{"formula": "aqueous cleavage of the B-N bond of B(OH)2-NHBH2 (a cluster model of boron nitride) by F⁻", "case": "associative attack at 1 molar etchant, with 3 more water molecules included explicitly", "xc": "ωB97M-V/SMD//B3LYP-D4", "remark": "this method missed its lab check", "electronic energy of the reactant complex relative to the separated reactants [kJ/mol]": -44.1, "electronic energy of the first transition state relative to the separated reactants (B-F forms) [kJ/mol]": -13.1, "electronic energy of the intermediate relative to the separated reactants (adduct) [kJ/mol]": -42.4, "electronic energy of the second transition state relative to the separated reactants (B-N breaks and H transfer) [kJ/mol]": 53.8, "electronic energy of the product complex relative to the separated reactants [kJ/mol]": -71.2}
{"formula": "CCHCHC adsorbed on Rh(111) precovered with 3.0 I per nm²", "case": "1.01 nm² cell", "xc": "RPBE//rev-vdW-DF2", "remark": "the same calculation in rev-vdW-DF2 missed its lab check on clean surfaces", "formation energy (against CH4(g) and H2(g)) [eV]": 5.67, "change in adsorption energy from the clean surface (positive if weaker) [eV]": 0.26}
{"formula": "the reaction AlH(hfac)* → AlH* + hfac* on Al-terminated θ-CuAl2(001)", "case": "hfac: hexafluoroacetylacetonate", "xc": "rev-vdW-DF2", "remark": "this method missed its lab check; the barrier may be too low, as DFT didn't follow the whole path; DFT didn't follow the whole path", "activation barrier from the adsorbed reactant [eV]": 1.29}
{"formula": "LaRu2P2", "sg": "I4/mmm", "case": "r2SCAN structure", "xc": "HSE", "ballistic conductance per area (across the (001) plane) [×10¹⁵ S/m²]": 0.653, "ballistic conductance per area (across the (100) plane) [×10¹⁵ S/m²]": 0.427, "ballistic conductance per area (across the (110) plane) [×10¹⁵ S/m²]": 0.424, "ballistic conductance per area (across the (101) plane) [×10¹⁵ S/m²]": 0.488, "ballistic conductance per area (across the (111) plane) [×10¹⁵ S/m²]": 0.462}
{"formula": "gaseous Zn(OEt)", "case": "name: ethoxozinc", "xc": "r2SCAN-D4//ωB97X-D3(BJ)", "remark": "not checked against measurements; the ion is at best metastable", "adiabatic ionization energy [eV]": 8.23}
{"formula": "alpha-Al2O3", "sg": "R-3c", "case": "W on Al's site, neutral, 3 unpaired electrons", "xc": "PBEsol (partly with r2SCAN force constants) + T-matrix", "remark": "not checked against measurements; leaves out scattering by the defect's spin or reorientation", "resonant phonon-scattering frequency [THz]": 3.7}
{"formula": "otherwise Cl-terminated Si(001)-(2×1)", "case": "reaction BH3(g) → BH2* + H* (dissociative adsorption) at the two atoms of one dimer (bare Si and bare Si), periodic surface cell, 2.36 nm²", "xc": "HSE06-D3(BJ)//r2SCAN+rVV10 with a CCSD(T) cluster correction", "remark": "r2SCAN+rVV10 missed its lab check on barriers; a higher saddle may lie on the way; the saddle covers only a later part of the step", "activation barrier (from the start of the path) [eV]": -0.02, "transition-state energy (relative to the separated reactants) [eV]": -2.04, "reverse barrier [eV]": 0.11}
{"formula": "gas-phase reaction e + Ru(CO)4(NH3) → NH3⁺ + Ru(CO)4 + 2e", "xc": "B2GP-PLYP-D3(BJ)//ωB97X-D3(BJ)", "remark": "not checked against measurements", "thermochemical threshold energy at 0 K [eV]": 10.97}